When the band of the bend of OH bonded to Zr (mixed with the motion of the slab's own bonds; torsion of OH bonded to Si; one mode per cell) at the reacting site before the step Zr-O-H* + HfCl4 → Zr-O-HfCl3* + HCl (earlier: ZrCl4 binds at O-H and loses Cl as HCl, then H2O replaces the grafted group's Cl with OH, releasing HCl (three times)) on α-cristobalite SiO2(101) with 4.9 single silanols per nm² (1.6 nm² cell) is calculated with DFT-PBEsol (remark: such values missed their lab check in r2SCAN+rVV10; less sure, as it couples to atoms that were held), the vibrational frequency in the harmonic approximation is 635 cm⁻¹.